Calculations on a (11-20)-oriented surface of InHg (R-3m) (5.6 Å film) with GGA-PBE yield a mean distance to the nearest neighbour of 3.101 Å, a distance between the film's outermost nuclei of 3.820 Å and a shortest distance between two atoms of 3.081 Å.
With GGA-PBE, we obtain for a (11-20)-oriented surface of NbCrC$_{2}$ (P-6m2) (4.4 Å film) (remark: doubtful) a mean distance to the nearest neighbour of 1.974 Å, a distance between the film's outermost nuclei of 2.913 Å and a shortest distance between two atoms of 1.883 Å.
Calculations on a sheet of NbBiS$_{2}$Se$_{2}$ (Pm) (3 layers) with PBE+D3(BJ) yield a mean distance to the nearest neighbour of 2.523 Å, a height between the outermost atoms of 14.65 Å and a mean spacing of the layers of 5.737 Å.
With GGA-PBE, we obtain for a (11-20)-oriented surface of AgAu (P-6m2) (5.9 Å film) a mean distance to the nearest neighbour of 2.803 Å, a distance between the film's outermost nuclei of 4.218 Å and a shortest distance between two atoms of 2.764 Å.